Calculated properties

Calculations on the reaction Si-O + NH3 → Si-NH2 + H-O of one molecule with one Si-O bond in porous OSG (SiCOH) with CH3/Si = 2/3 (Si27C18O45H54 cell) (representative scissile bond of 1.62 Å, attacked Si center bearing 3 O and 1 C, departing O 2-fold coordinated by Si with a bond angle of 141°) with PBE0-D3(BJ) on r²SCAN+rVV10 geometries (remark: the glass is a bond-switching model) yield a theoretical Γ-point band gap of the cell before the molecule is introduced of 7.82 eV, a theoretical zone-center band gap of the supercell with the intact molecule next to the reaction site of 6.69 eV, a theoretical Eg (Γ point, TS) of 6.99 eV and a theoretical supercell band gap at Γ in the product state of 7.13 eV.